Simulation summary

formula, space group, method, V/N [Å3/atom]
tetragonal CsCa4P2As, "P4/mmm, No. 123", GGA-PBEsol, 33.9